Simulation summary

PbRhHf (Pnma, No. 62) / GGA-PBEsol / electronic DOS in a window of about ±0.4 eV centered on the Fermi energy 0.554 states/eV per atom
Ru$_{3}$Ti$_{4}$ (R$\bar{3}$, No. 148) / HSE / electronic DOS in a window of about ±0.4 eV centered on the Fermi energy 0.541 states/eV per atom